Calculated properties

Within HISS+SOC, the (10-10) face of trigonal Pb5CdS6 (lead cadmium sulfide) (No. 164) (slab thickness = 7.1 Å) is found to have a theoretical minimum direct band gap of 1.554 eV.
rhombohedral LiAuH2 (lithium gold hydride) (No. 166) was studied in HSE06, where its theoretical minimum direct band gap equals 1.241 eV.
monoclinic Ba2Y2O5 (barium yttrium oxide) (No. 12) was studied in OFR2, where its theoretical minimum direct band gap equals 3.144 eV.
Within HISS+SOC, a (010) thin film of MgHgS2 (magnesium mercury sulfide) (~9 Å thick, indexed on the ordered crystal's axes, outermost Hg replaced by Cd) is found to have a theoretical minimum direct band gap of 2.784 eV.